Crystal	System	Functional	Remark	Shortest Mn-Al distance from the solute [Å]	Shortest Mn-Sc distance from the solute [Å]	Hirshfeld magnetic moment of the Mn solute [μB]	Voronoi volume of the Mn solute [Å³]
Mn replacing Al at the coincidence interface between Al3Sc(111) and Ti(0001)	lowest-energy site, 1 solute per 0.87 nm², 1:4 coincidence of surface cells, 0° rotation, Ti strained -1.6% and -1.6%	r²SCAN	an idealized interface, with no sites tried inside the Ti	2.82	2.84	3.77	16.8